Crystal & Space group & Case & Functional & Remark & Result & observed \\
\hline
magnesium cobalt tin oxide (MgCoSnO₄) & Imma & - & r²SCAN & - & maximum on-site magnetic moment 2.48 Bohr magnetons; Js 0.00 T; energetic preference for ferromagnetism over the lowest-lying alternative ordering -12 meV per magnetic atom & - \\
RbY2Th6Al14Te2 & R-3m & - & r²SCAN & - & net magnetization 0.0 μB per atom & - \\
Li-Sc-Ni-Sn compound LiScNiSn & F4̄3m & - & r²SCAN & - & shear modulus μ 71 GPa; Young's modulus 172 GPa & - \\
magnesium titanium nitride (Mg₄TiN₄) & Cmcm & - & HSE06 & - & theoretical bandgap energy 3.1 eV & - \\
cesium lutetium hydride (Cs₃LuH₆) & I4/m & (132)-oriented surface & HSE06, as a correction to r2SCAN & - & HSE06 electron affinity 1.47 eV; IP (HSE06, most stable facet) 5.29 eV & - \\
strontium zinc oxide & P3₁21 & - & r²SCAN & - & r2SCAN-calculated ε_inf 3.64 & - \\
hafnium titanium tungsten nitride (Hf₂Ti₆WN₉) & R3m & - & r²SCAN & - & crystal density 8.73 g cm⁻³; energy above the lowest-energy combination of other phases 105 meV atom⁻¹; cohesive energy Ec 6.80 eV/atom; Fermi-level density of states 0.45 per eV per atom & - \\
titanium tungsten oxide (Ti₂₁W₂O₄₈) & P2/m & - & r2SCAN+U & - & shear modulus μ 105 GPa; Young's modulus 270 GPa & - \\
cobalt chromate & Cmcm & - & r2SCAN+U & - & maximum on-site magnetic moment 2.58 Bohr magnetons; Js 0.00 T; energetic preference for ferromagnetism over the lowest-lying alternative ordering -6 meV per magnetic atom & - \\
ordered Hf₀.₂₅Zr₀.₇₅O₂ & I4̄2m & - & DD-r2SCANH with spin-orbit coupling & - & Eg^dir − Eg (DD-r2SCANH) 0.04 eV & - \\
strontium zirconium antimonide (SrZrSb) & P4/nmm & - & r2SCAN+rVV10 & - & crystal density 5.72 g cm⁻³; cohesive energy Ec 4.45 eV/atom; Fermi-level density of states 0.328 per eV per atom & - \\
CaHg₂Cd₂O₄(OH)F & C2/m & - & HSE06 & - & theoretical bandgap energy 2.5 eV & - \\
Li5Mg2Cd2ZnTe5Br5 & Pmm2 & - & r²SCAN & - & net magnetization 0.0 μB per atom & - \\
Pd-Ag-Hg compound Pd₄AgHg₃ & Cmmm & - & r²SCAN & −0.97 eV on another face & Ead of S using r²SCAN -0.66 eV & - \\
NiAs-type magnesium selenide & - & - & HSE06 & - & theoretical lowest direct bandgap 3.46 eV & MgSe (zincblende, F-43m): band gap 4.0 eV \\
HfGeSe₃ & Pnma & - & the study of doping limits (r2SCAN+rVV10, against HSE06's band edges) & - & n-type Fermi-level pinning position below the conduction band edge 0.12 eV; EF − EV at the p-type doping limit -0.09 eV; min(n-type doping limit below CBM, p-type doping limit above VBM) -0.09 eV & - \\
barium niobium oxide (BaNb₈O₁₄) & Pbam & - & r²SCAN & - & crystal density 6.39 g cm⁻³; energy above the lowest-energy combination of other phases -26 meV atom⁻¹; cohesive energy Ec 6.83 eV/atom & - \\
cesium titanium oxide (CsTi₃O₃) & C2/m & - & r²SCAN & - & cell volume per atom 24 Å³ per atom & - \\
Y₂BeB₂O₇(201) surface & P4̄2₁m & - & r²SCAN & - & VBM depth below vacuum 5.9 eV & - \\
hafnium zirconium iron silicide (HfZrFe₄Si₂) & P4/mmm & (001)-oriented surface, spin-restricted & PBEsol & may be polar & E_surf 2.8 J/m^2 & - \\
Fr5SbTe4 & Cm & - & r2SCAN+D4 & - & net magnetization 0.0 μB per atom & - \\
barium iridium telluride (BaIrTe₂) & P4/nmm & - & r²SCAN & - & ΔHf -1.0 eV/atom & - \\
magnesium tantalum carbide (MgTa₄C₅) & I4/m & - & r²SCAN & - & cell volume per atom 11 Å³ per atom & - \\
MgCd₃Sb₈Si₂Br₁₆ & P3m1 & - & DD-r2SCANH with spin-orbit coupling & - & Eg^dir − Eg (DD-r2SCANH) 0.00 eV & - \\